Calculated properties

YWO₃N (space group P4₁) was studied in HSE06, on the structure from r²SCAN, where its electronic contribution to the relative permittivity at the HSE06 level equals 4.61.

Within HSE06, on the structure from r²SCAN, CuInP₄ (space group F222) is found to have an electronic contribution to the relative permittivity at the HSE06 level of 12.79.

Within HSE06, on the structure from PBE0, Lu₄HfO₈ (space group Cmc2₁) is found to have an electronic contribution to the relative permittivity at the HSE06 level of 3.35.

In2Se3 (space group P-3m1) was studied in HSE06, on the structure from r²SCAN+rVV10, where its electronic contribution to the relative permittivity at the HSE06 level equals 8.37. Experimentally, In2Se3 (phase not stated) has an electronic permittivity of 9.53.

Within HSE06, on the structure from r²SCAN, gadolinium gallium garnet (Gd₃Ga₅O₁₂) is found to have an electronic contribution to the relative permittivity at the HSE06 level of 3.75.

SeO2 (space group P41212) was studied in HSE06, on the structure from r²SCAN+rVV10, where its electronic contribution to the relative permittivity at the HSE06 level equals 4.44.

Within HSE06, on the structure from r²SCANh, mercury titanate (space group R3̄) is found to have an electronic contribution to the relative permittivity at the HSE06 level of 5.59.

Within HSE06, on the structure from r²SCAN+rVV10, tin(II) telluride (space group Pnma) is found to have an electronic contribution to the relative permittivity at the HSE06 level of 19.24. Experimentally, SnTe (Fm-3m) has an electronic permittivity of 45.

tetragonal perovskite PbVO₃ was studied in HSE06, on the structure from r²SCAN+U, where its electronic contribution to the relative permittivity at the HSE06 level equals 5.15.

Within HSE06, on the structure from r²SCAN+rVV10, Pb₃Hf₂S₇ (space group Cmc2₁) is found to have an electronic contribution to the relative permittivity at the HSE06 level of 8.45.

PtSe2 (space group R-3m) was studied in HSE06, on the structure from r²SCAN+D4, where its electronic contribution to the relative permittivity at the HSE06 level equals 13.03.

Cu6Cr3RhMo4O24 (space group R-3) was studied in HSE06, on the structure from r²SCANh, where its electronic contribution to the relative permittivity at the HSE06 level equals 7.46.